Calculated properties

Calculations on the (110) facet of scandium tungsten oxide (Sc₂WO₆) (P4₂/mnm) (O-terminated, with 2 O beneath) with r2SCAN yield a tensile surface stress averaged over directions of 1.1 N/m.
With r2SCAN, we obtain for the (100) surface of Sc3CuS (Cmcm) (ending in Sc3CuS over Sc3CuS) a tensile surface stress averaged over directions of 0.9 N/m.
With r2SCAN+rVV10, we obtain for the (001) facet of potassium thallium bromide (KTlBr₄) (Pnna) (terminated by 2 Br, with TlBr₂ beneath) a tensile surface stress averaged over directions of 0.0 N/m.
Calculations on the KVP₂S₇ (001) surface (C2) (terminated by half a plane of K, with S beneath) with r2SCAN yield a tensile surface stress averaged over directions of -0.1 N/m.
With r2SCAN, we obtain for the MgZn2-type BaMg₂ (101̄0) surface (Ba₂Mg-terminated, with 2 Mg beneath) a tensile surface stress averaged over directions of 0.4 N/m.
Calculations on the (110) facet of titanium phosphide (Ti₄P₃) (I4̄3d) (terminated by half a plane of P, with TiP beneath) with r2SCAN yield a tensile surface stress averaged over directions of 1.2 N/m.
With r2SCAN, we obtain for the (111̄) facet of kyawthuite (bismuth antimonate) (O-terminated, with Bi and O beneath) a tensile surface stress averaged over directions of 0.0 N/m.
With r2SCAN, we obtain for the cubic BaNbO₃ (110) surface (terminated by half a plane of O, with BaNbO beneath) a tensile surface stress averaged over directions of 0.5 N/m.